Simulation summary

With rev-vdW-DF2, we obtain for Ga4Ge4Te3S (Pm) a ΔH$_{mix}$ relative to GaGeTe (R$\bar{3}$m) and GaGeS (R$\bar{3}$m) of 7.785 meV/atom.